Calculated properties

Crystal & Space group & System & Theory & Energy relative to the unstrained structure [meV/atom] & Mean in-plane normal stress in the tension-positive convention [GPa] \\
\hline
GeSc2Se2Te2 & Pmm2 & (010) in-plane biaxial strain of -0.75% & SevenNet-0 (machine-learned potential) & 0.869 & -0.706 \\
MgHg3S3Se & Pm & +2% biaxial strain in the (001) plane, other dimensions held & DFT-PBE & 6.836 & 1.996 \\